When Ba2Ca2CsH5S4Sr2 (space group I4/mmm) is calculated with DFT-r2SCAN, the D_calc is 3.51 g cm⁻³, the ΔE vs. competing phases is 29 meV per atom and the cohesive energy (E_coh) is 3.73 eV atom⁻¹.
We ran r2SCAN+rVV10 on NiSnP2S6 (space group R3) and found that its maximum local magnetic moment is 1.42 μB, its magnetization is 0.00 T and its energy change from FM to the most stable non-FM ordering is -13 meV per magnetic atom.
When NaO5PTi (space group P2_1/c) is calculated with DFT-r2SCAN, the D_calc is 3.35 g cm⁻³, the ΔE vs. competing phases is -17 meV per atom and the cohesive energy (E_coh) is 5.73 eV atom⁻¹.
When B3C6I5La9 (space group Pmmn) is calculated with DFT-r2SCAN, the cell volume per atom is 24 Å^3/atom.
We ran DFT-r2SCAN on Co3Mn (space group Fm-3m) and found that its shear elastic modulus is 103 GPa and its elastic modulus is 260 GPa.
We ran r2SCAN+DMFT at 600 K with a fixed double counting on Al3MnTa2 (space group R-3m) (double counting: fixed, kelvin: 600, wavelength: 633) and found that its PM-phase bandgap E_g in the DMFT calculation of optical spectra is 0.0 eV, its R(633 nm) from DMFT is 55 %, its DMFT-calculated linear absorption coefficient for 633 nm light is 65.0 per μm, its ratio of DMFT to DFT optical spectral weight up to 0.5 eV is 77 %, its DMFT solar absorptance of a flat metal surface is 44 % and its light transmittance τ_v (metal film, thickness 10 nm, DMFT) is 22 %.
We ran DFT-r2SCAN on the (110) facet of Heusler AlNi2Zr (NM calculation) and found that its vacuum work function is 3.9 eV.
We ran DFT-r2SCAN on the (01-12) surface of Li3Ta8Co8Ga3Sn5 (space group R3m) (no spin) (remark: may be polar) and found that its surface formation energy is 2.3 J/m².
We ran DFT-r2SCAN on Lu3AuO6 (space group P-1) and found that its magnetic moment per atom is 0.0 Bohr magnetons per atom.
We ran DFT-r2SCAN on C3Ga2Ti4 (space group P-3m1) and found that its E_f is -0.8 eV atom⁻¹.
We ran OFR2 on AuHgMn (space group I4mm) and found that its E_f is 0.0 eV atom⁻¹.
When Co4Si4Zr3 (space group I4/mmm) is calculated with DFT (LDA), the bulk modulus B is 199 GPa.
When a gold-on-mercury substitution (Au_Hg) in wurtzite-stannite Ag2HgS4Sn is calculated with r2SCAN+rVV10, against HSE06's band edges, the deepest defect energy level (above the VBM or below the CBM, whichever is closer) is 0.50 eV, the acceptor ionization energy is 0.53 eV, the defect capture barrier E_b (classical) is 0.18 eV and the acceptor PL peak energy is 0.35 eV.
When the (116) facet of Ge2Hf (space group I4_1/amd) is calculated with RPBE (remark: on (116), next to Ge and Hf), the DFT-RPBE H2 dissociation barrier starting from the gas-phase molecule is 0.38 eV, the DFT-RPBE H2 dissociation barrier relative to the adsorbed molecule is 0.60 eV, the H2 dissociation TS energy (RPBE) is 0.38 eV and the dissociative chemisorption energy of H2 with fragments on neighbouring sites at the RPBE level is 0.15 eV.
When Ba7F17Y (space group F-43m) is calculated with DFT-r2SCAN, the shear elastic modulus is 26 GPa and the elastic modulus is 70 GPa.
When BaGaN3TaY (space group P2_1/m) is calculated with DFT-PBEsol, the shear elastic modulus is 33 GPa and the elastic modulus is 88 GPa.
When B8Ho4Si3 (space group P2_1) (NM calculation) is calculated with DFT-r2SCAN, the cell volume per atom is 13 Å^3/atom.
We ran DFT-r2SCAN on a neutral selenium-site vacancy (V_Se) in Mo2Se6W (space group Cmcm) and found that its vacancy-induced change in total magnetic moment is 0.00 μB.
We ran DFT-PBEsol on Cu5S3 (space group P6_3/mmc) and found that its D_calc is 5.36 g cm⁻³, its ΔE vs. competing phases is 69 meV per atom and its Fermi-level density of states is 0.29 per eV per atom.
We ran r2SCAN+rVV10 on AsCsGe2P2Si (space group C2/m) and found that its bulk modulus B is 27 GPa.
We ran DFT-HSE06 on InSb9Sr11 (space group Iba2) and found that its theoretical E_g is 1.4 eV.
We ran DFT-r2SCAN on Al8VMo3N16H8 (space group P63/mmc) and found that its bulk modulus B is 81 GPa.
When the (11-8) surface of AgCdZnTe3 (space group C2/m) is calculated with r2SCAN+rVV10, the vacuum work function is 5.3 eV.
When Al3B4W4 (space group Immm) is calculated with DFT-r2SCAN, the bulk modulus B is 257 GPa.
We ran r2SCAN+U on Nb7O32PV8 (space group P1) and found that its bulk modulus B is 194 GPa.
When Ga3IrRu3Si2 (space group I4mm) is calculated with DFT-r2SCAN, the bulk modulus B is 218 GPa.
We ran DFT-r2SCAN on AcGe2 (space group I41/amd) (elements: metals) (remark: another defect is cheaper) and found that its formation energy E_f of the most favorable swap defect between two different elements is 5.69 eV.
We ran r2SCAN+rVV10 on CaHfN11OY10 (space group P4/mmm) and found that its bulk modulus B is 173 GPa.
We ran DFT-r2SCAN on the (211) facet of Ca6O8Sn (space group Fm-3m) (remark: on (211), C next to Ca, H to O) and found that its E_FS(CH4 dissociation, adjacent fragments, r²SCAN) is -0.36 eV.
We ran DFT-r2SCAN on Ge7Ir3 (space group Im-3m) and found that its shear elastic modulus is 100 GPa and its elastic modulus is 249 GPa.
We ran DD-RSH-CAM, as a correction to r2SCAN+rVV10 on the (0001) facet of K6MgO24P6Ta2 (space group P-3) and found that its depth of the valence band maximum below the vacuum level from DD-RSH-CAM is 8.19 eV and its E_vac − E_CBM (DD-RSH-CAM) is 0.15 eV.
We ran DFT-r2SCAN on As2KSc3Te2 (space group R-3m) and found that its E_f is -1.5 eV atom⁻¹.